compound; space group; system; theory; result
ordered Ge₀.₂Si₀.₈C; I4̄m2; biaxially strained by +2.4% in the (001) plane, cell otherwise fixed; PBE; "elastic strain energy 17.77 meV/atom; average in-plane stress (tensile positive) 10.69 GPa"
NaCl-type SrTe; -; -; PBEsol; harmonic mean of the directional hole effective masses 0.328 m0
VTa2NbS8; Pmmm; -2% biaxial strain in the (001) plane; PET-OMat-S (machine-learned potential); volume per atom 19.4 Å³/atom
Zn₂CdSeTe₂; Cm; under biaxial strain of -2.4% in the (010) plane; r2SCAN; volume per atom 27.7 Å³/atom